{"compound": "calcium tin oxide", "system": "(110)-oriented film, thickness t ≈ 12 Å (ordered-cell indices), Sr substitution at the outermost Ca sites", "method": "GGA-PBEsol", "remark": "doubtful: the cells may differ in a second way, such as a distortion that only some of them made, so their differences needn't come from the stated change", "conduction band minimum below the vacuum level [eV]": 3.30}
{"compound": "YBiO3", "space_group": "R-3, no. 148", "system": "(0001)-oriented surface, film 9.8 angstroms in thickness", "method": "MS0", "conduction band minimum below the vacuum level [eV]": 3.45}
{"compound": "Sn3GeS4Se4", "system": "neutral vacant selenium site (VSe) (site 1 of 4) in a sheet, 36 atoms/cell", "method": "HSE", "conduction band minimum below the vacuum level [eV]": 4.92}
{"compound": "MoSSe", "space_group": "Pmma, no. 51", "system": "two-dimensional crystal, 1-layer-thick film", "method": "HSEsol", "conduction band minimum below the vacuum level [eV]": 3.93}
{"compound": "Sc2InN3", "space_group": "C2/c, no. 15", "system": "(010)-oriented surface, film 9.6 angstroms in thickness", "method": "HSE", "conduction band minimum below the vacuum level [eV]": 3.26}
{"compound": "PdSeICl", "space_group": "P-1, no. 2", "system": "two-dimensional crystal, 1-layer-thick film", "method": "r²SCAN+rVV10", "conduction band minimum below the vacuum level [eV]": 4.76}
{"compound": "Na3BrI2", "space_group": "Immm, no. 71", "system": "(100)-oriented surface, film 11.0 angstroms in thickness", "method": "HSE", "conduction band minimum below the vacuum level [eV]": 2.09}
{"compound": "AuGaTe3", "space_group": "P-1, no. 2", "system": "(010)-oriented surface, film 6.4 angstroms in thickness", "method": "HSE", "conduction band minimum below the vacuum level [eV]": 4.06}